Computed values

Compound; Symmetry; Case; Theory; Density of states at the Fermi level [states/(eV atom)]
W2N; No. 141; randomly distributed N vacancies, 12.0 defects per 100 lattice sites, i.e. 36% of the N sublattice; LDA on PBEsol geometries; 0.54